According to r2SCAN+rVV10, SiHCl$_3$/GaN(0001) with OH and H$_2$O on the top-layer Ga atoms in a 3:1 ratio (not dissociated, surface concentration 0.95E14 cm-2) (remark: the slab has an unscreened polarization field; the surface is metastable, as it has a lower form; at best metastable, as a reacted form is lower in r2SCAN+rVV10) has a slab deformation energy of 0.01 eV, an energy cost of distorting the adsorbate from its free geometry to its adsorbed geometry of 0.01 eV, an interaction energy of adsorbate and substrate frozen in their adsorbed geometries of -0.42 eV, a non-local dispersion part of the adsorption energy of -0.25 eV, a ΔZPE of adsorption of 0.01 eV and a harmonic wavenumber of the highest-frequency adsorbate mode of 2330 cm^-1.